Simulation summary

1. ZnSr₂Si (Amm2, orthorhombic): HSEsol bulk modulus 35 GPa
2. Ir₃Cr (Pm3̄m, cubic), (110) plane strained biaxially by +1.5%, remaining dimensions unchanged: DFT (LDA) net magnetic moment 0.28 μB per atom